| Crystal | System | Functional | Remark | Result |
|---|---|---|---|---|
| zb-Al$_{0.67}$Sc$_{0.33}$N supercell with Zn substituted at 6.25% of the cation positions and 2.08% of the N positions emptied to compensate | zero external stress, random alloy modelled by one Al$_{29}$Sc$_{16}$Zn$_{3}$N$_{47}$ SQS | r2SCAN+rVV10 | - | mean Al charge state from Bader partitioning, positive for electron loss 2.48 e; mean Sc charge state from Bader partitioning, positive for electron loss 1.85 e; mean Zn charge state from Bader partitioning, positive for electron loss 0.92 e; mean N charge state from Bader partitioning, positive for electron loss -2.22 e |
| amorphous In-Ga-Zn oxide (In:Ga:Zn = 4:1:1) | O atom (bonded to 2 In and 2 Zn at 2.01 to 2.22 Å), defect-free, quenched sample 2 | HSE06 on r2SCAN geometries | such values missed their lab check; a learned potential made the glass | ¹⁷O NMR quadrupolar coupling parameter C_Q -2.10 MHz |
| Ir(111)-(2×2) with 0.25 ML of O in fcc sites | Hf atom (bonded to 4 Cl, and to O of the surface) of intact adsorbed HfCl4, θ = 0.98 nm⁻² | r2SCAN+rVV10 | - | distance from Hf to its nearest bonded Cl neighbour 2.31 Å; longest Hf–Cl bond 2.54 Å; Hf–O bond length to the surface 2.12 Å; z − z(top heavy atom of the adsorbate-free surface) 1.6 Å |
| H_i in a-In-Ga-Zn-O (In:Ga:Zn = 2:1:1) | charge +1, H bonded to an O whose In neighbours lie at 2.08, 2.29, 2.50 Å, next O at 1.8 Å from the H | r²SCAN | a learned potential made the glass; this method's wavenumbers just missed their lab check | harmonic O-H stretching frequency 3371 cm-1; r(O–H) 0.982 Å; Bader charge of H 0.60 e |